Within r²SCAN, monoclinic Nb$_{2}$O$_{5}$ [#12] is found to have an E$_{form}$ of -2.9 eV/atom. When Nb2O5 (phase not stated) is measured, the formation enthalpy is -462.96 kcal/mol (298 K). Within HSE, CaY3ZnInSe8 [Pmc21] is found to have a theoretical minimum direct band gap of 2.71 eV and a theoretical band gap with SOC of 2.52 eV. Within r²SCAN+U, monoclinic FeCrO(PO$_{4}$) [#15] is found to have a mass density of 4.13 g/cc and a decomposition energy (negative if stable) of 12 meV per atom. Interstitial H in Ta4NbC5 [I4/m] was studied in r²SCAN, where its H binding energy (one added atom) equals -2.00 eV, its lattice volume expansion due to a single hydrogen interstitial equals 3.5 Å3 and its change in total magnetic moment of the cell on adding one H atom equals 0.00 Bohr magnetons.